First-principles data

Task: estimate the rev-vdW-DF2 result for a layer of O atoms adsorbed on the W(110) surface (10.5 at./nm² of O) (remark: this method missed its lab check on pure metals).
Answer: E_ads per O atom vs. gas-phase H2O − H2, negative when exothermic -1.77 eV

Task: estimate the rev-vdW-DF2 result for a layer of O atoms adsorbed on the Pd(111) surface (15.1 at./nm² of O) (remark: this method missed its lab check on pure metals; metastable, as a structure with a displaced host atom lies over 1 eV lower).
Answer: E_ads per O atom vs. gas-phase H2O − H2, negative when exothermic 2.00 eV